{"compound": "OsSi (osmium monosilicide)", "space_group": "Pm-3m", "system": "unsupported Ø 0.48 nm nanowire with [110] axial orientation, made, 6 atoms per repeat, as Os3Si3, 300 K, current along the wire", "method": "DFT (r2SCAN)", "remark": "not checked against measurements; partly reconstructed from the ideal cut; gapped, so only thermal carriers conduct and the value is very unsure; another spin state competes", "ballistic conductance [G₀]": 0.216, "area-normalized ballistic conductance [×10¹⁵ S/m²]": 0.0914, "ballistic conductance per unit area normalised by its bulk value": 0.200, "conductivity normalised by its bulk value at the same constant τ": 0.0296}
{"compound": "Rh (rhodium)", "space_group": "Fm-3m", "system": "unsupported Ø 0.98 nm nanowire with [100] axial orientation, made, 21 atoms per repeat, 300 K, current along the wire", "method": "PBEsol + non-self-consistent spin-orbit coupling on rescaled r²SCAN geometries", "remark": "not checked against measurements; functionals differ widely on its moments", "ballistic conductance G_b with E_F shifted by -0.2 eV [G₀]": 11.0, "ballistic conductance G_b with E_F shifted by +0.2 eV [G₀]": 9.72}